r²SCAN predicts that TiNbFeCo in F-43m, No. 216 has a colour parameter L* of 78, a redness (a*) of -1, a color parameter b* of 1 and a chroma (C*ab) of 2.
r²SCAN predicts that Sc2PtCuGa4 in Amm2, No. 38 has a colour parameter L* of 78, a redness (a*) of 0.00, a color parameter b* of 3 and a chroma (C*ab) of 3.
r²SCAN predicts that PdGaSn in Pnma, No. 62 has a colour parameter L* of 83, a redness (a*) of 1, a color parameter b* of 0.00 and a chroma (C*ab) of 1.
r²SCAN predicts that TaCo2Zn in Fm-3m has a colour parameter L* of 77, a redness (a*) of 0.00, a color parameter b* of -3 and a chroma (C*ab) of 3.